Simulation summary

According to harmonic transition-state theory on RPBE//rev-vdW-DF2, the reaction Al(Me-amd)I* → AlI* + Me-amd* on Al-terminated NiAl(100) (Me-amd: N,N'-dimethylacetamidinate) has a lg(k_fwd/s⁻¹) at 200 °C of 8.9, a lg(k_fwd/s⁻¹) at 300 °C of 9.8 and a lg(k_fwd/s⁻¹) at 400 °C of 10.4. At the harmonic transition-state theory on optB88-vdW//rev-vdW-DF2 level, Si2H6* → SiH3SiH2* + H* on Br-precovered, Si-terminated NbSi2(10-12) (6.5 Br/nm²) (1.53 nm² cell) (remark: the same calculation in rev-vdW-DF2 missed its lab check on clean surfaces' barriers; the surface itself rearranges; an adsorbed state may be short-lived; the saddle has no imaginary mode on a rigid slab; DFT didn't follow the whole path) shows a lg(k_fwd/s⁻¹) at 200 °C of 2.6, a lg(k_fwd/s⁻¹) at 300 °C of 3.9 and a lg(k_fwd/s⁻¹) at 400 °C of 4.8. At the harmonic transition-state theory on optB88-vdW//rev-vdW-DF2 level, the reaction Ru(CH3)Cp(CO)2* → Ru(cyclo[CCHCHCHCH])(CH3)(CO)2* + H* on Ru(0001) precovered with 6.3 CH3 per nm² (1.59 nm² cell) (remark: the same calculation in rev-vdW-DF2 missed its lab check on clean surfaces' barriers; the layer rearranges into a higher form than its reference, and a lower one may exist; the search may have missed a lower arrangement of the layer; may be too fast, as any rise to the separated fragments isn't counted) shows a lg(k_fwd/s⁻¹) at 200 °C of 8.1, a lg(k_fwd/s⁻¹) at 300 °C of 9.0 and a lg(k_fwd/s⁻¹) at 400 °C of 9.6. According to harmonic transition-state theory on optB88-vdW//rev-vdW-DF2, the elementary step SiH3CH3* → SiH2CH3* + H* on tetragonal MoSi2(112) (Si termination) with C6H6 pre-adsorbed at 1.8 per nm² (1.65 nm² cell) (remark: the same calculation in rev-vdW-DF2 missed its lab check on clean surfaces' barriers) has a lg(k_fwd/s⁻¹) at 200 °C of 5.4, a lg(k_fwd/s⁻¹) at 300 °C of 6.5 and a lg(k_fwd/s⁻¹) at 400 °C of 7.2. According to harmonic transition-state theory on r2SCAN+rVV10//rev-vdW-DF2, N(CH3)2 ligand loss, Mo((CH3)3CN)2(N(CH3)2)2* → Mo((CH3)3CN)2(N(CH3)2)* + N(CH3)2*, on the (110) surface of molybdenum carrying 4.6 preadsorbed CO per nm² (1.75 nm² cell) (remark: the same calculation in rev-vdW-DF2 missed its lab check on clean surfaces' barriers; may be too fast, as any rise to the separated fragments isn't counted) has a lg(k_fwd/s⁻¹) at 200 °C of 5.3, a lg(k_fwd/s⁻¹) at 300 °C of 6.6 and a lg(k_fwd/s⁻¹) at 400 °C of 7.6. At the harmonic transition-state theory on rev-vdW-DF2 level, the formation of 2 NH2* from N2H4* on Rh(111) at a precoverage of 9.9 CO nm⁻² (1.01 nm² cell) (remark: this method missed its lab check on clean surfaces' barriers) shows a lg(k_fwd/s⁻¹) at 200 °C of 1.0, a lg(k_fwd/s⁻¹) at 300 °C of 3.3, a lg(k_fwd/s⁻¹) at 400 °C of 4.9 and a lg(k_rev/s⁻¹) at 300 °C, site-normalised, unit coverages of 1.5. At the harmonic transition-state theory on rev-vdW-DF2 level, the reaction Hf(CH3)2* + H* → Hf(CH3)* + CH4* on Si-terminated HfSi(210) (axes b < c < a) (remark: this method missed its lab check on barriers; the saddle is only one stage's, and another may be higher; a lower minimum lies just before the saddle; DFT didn't follow the whole path) shows a log10 of the forward rate constant in s⁻¹ at 200 °C, per site at unit coverages of 2.5, a log10 of the forward rate constant in s⁻¹ at 300 °C, per site at unit coverages of 4.4 and a log10 of the forward rate constant in s⁻¹ at 400 °C, per site at unit coverages of 5.7. According to harmonic transition-state theory on optB88-vdW//rev-vdW-DF2, the reaction Al(C2H5)(acac)* → Al(acac)* + C2H5* on Al-terminated Ni2Al3(10-11) (acac: acetylacetonate) (remark: the same calculation in rev-vdW-DF2 missed its lab check on barriers; the saddle has no imaginary mode on a rigid slab) has a lg(k_fwd/s⁻¹) at 200 °C of 2.6, a lg(k_fwd/s⁻¹) at 300 °C of 4.1, a lg(k_fwd/s⁻¹) at 400 °C of 5.2 and a lg(k_rev/s⁻¹) at 300 °C, site-normalised, unit coverages of 6.1. At the harmonic transition-state theory on r2SCAN+rVV10//rev-vdW-DF2 level, the surface reaction Ir(CH2CHCH2)2* + O* ⟶ Ir(CH2CHCH2)* + CH2CH(CH2)O* on the Ir(111) slab (remark: the same calculation in rev-vdW-DF2 missed its lab check on barriers; the saddle is only one stage's, and another may be higher; a lower path, on which other bonds change too, may exist; the barrier may be far too high, as the path may not begin at the reactant's lowest pose; DFT didn't follow the whole path) shows a log10 of the forward rate constant in s⁻¹ at 200 °C, per site at unit coverages of -7.4, a log10 of the forward rate constant in s⁻¹ at 300 °C, per site at unit coverages of -3.7, a log10 of the forward rate constant in s⁻¹ at 400 °C, per site at unit coverages of -1.1 and a lg(k_rev/s⁻¹) at 300 °C, site-normalised, unit coverages of -1.2. At the harmonic transition-state theory on optB88-vdW//rev-vdW-DF2 level, SiHCl(ads) → SiH(ads) + Cl(ads) on C54-TiSi2(131) (Si/Ti termination, a < b < c) (remark: the same calculation in rev-vdW-DF2 missed its lab check on barriers; the saddle has no imaginary mode on a rigid slab) shows a lg(k_fwd/s⁻¹) at 200 °C of 12.4, a lg(k_fwd/s⁻¹) at 300 °C of 12.4, a lg(k_fwd/s⁻¹) at 400 °C of 12.4 and a lg(k_rev/s⁻¹) at 300 °C, site-normalised, unit coverages of 6.0. At the harmonic transition-state theory on rev-vdW-DF2 level, the reaction Cu(CF3C(O)CC(CF3)O)(cod)* → Cu(cod)* + CF3C(O)CC(CF3)O* on Cu(111) (cod: 1,5-cyclooctadiene) (remark: this method missed its lab check on barriers; no saddle, as the path falls straight to the products) shows a lg(k_fwd/s⁻¹) at 200 °C of 12.4, a lg(k_fwd/s⁻¹) at 300 °C of 12.3 and a lg(k_fwd/s⁻¹) at 400 °C of 12.2. At the harmonic transition-state theory on RPBE//rev-vdW-DF2 level, CH3CH(CH3)OH(ads) → CH3CH(CH3)O(ads) + H(ads) on Ti5Si3(0001) with mixed Si/Ti termination (remark: the program warned about an electronic state; the saddle is mainly another motion than the bond's breaking) shows a lg(k_fwd/s⁻¹) at 200 °C of 7.8, a lg(k_fwd/s⁻¹) at 300 °C of 8.5, a lg(k_fwd/s⁻¹) at 400 °C of 8.9, a lg(k_rev/s⁻¹) at 300 °C, site-normalised, unit coverages of -12.0 and a log10 of the reactive sticking probability at 300 °C of -4.3.